{"compound": "reaction Ti(N(CH3)2)(Cp)* → Ti(Cp)* + N(CH3)2* on Al-terminated Al3Ti(110)", "method": "rev-vdW-DF2", "remark": "the program warned about an electronic state", "Ti-N bond length in the transition state (breaking bond) [Å]": 3.19, "transition-state imaginary-mode wavenumber with immobile slab atoms, sign dropped [cm^-1]": 153, "net atomic Bader charges summed over the adsorbate in the transition state [e]": -0.25, "ΔZPE‡ (forward) [eV]": -0.03}
{"compound": "TiNBr3* dissociation into TiBr3* and N* on the N/Ti-terminated TiN(100) surface", "method": "rev-vdW-DF2", "remark": "the saddle has no imaginary mode on a rigid slab", "Ti-N bond length in the transition state (breaking bond) [Å]": 2.89, "net atomic Bader charges summed over the adsorbate in the transition state [e]": -1.07, "ΔZPE‡ (forward) [eV]": -0.02}
{"compound": "the reaction Ti(CH3NCH2)* → Ti* + CH3NCH2* on Si-terminated TiSi(210) (axes b < c < a)", "method": "rev-vdW-DF2", "Ti-N bond length in the transition state (breaking bond) [Å]": 3.20, "transition-state imaginary-mode wavenumber with immobile slab atoms, sign dropped [cm^-1]": 78, "net atomic Bader charges summed over the adsorbate in the transition state [e]": -0.27, "ΔZPE‡ (forward) [eV]": -0.05}
{"compound": "reaction Ti(N(CH3)2)2(Cp)* → Ti(N(CH3)2)(Cp)* + N(CH3)2* on Al-terminated γ-TiAl(110)", "method": "rev-vdW-DF2", "remark": "the program warned about an electronic state", "Ti-N bond length in the transition state (breaking bond) [Å]": 3.83, "transition-state imaginary-mode wavenumber with immobile slab atoms, sign dropped [cm^-1]": 76, "net atomic Bader charges summed over the adsorbate in the transition state [e]": -0.97, "ΔZPE‡ (forward) [eV]": -0.06}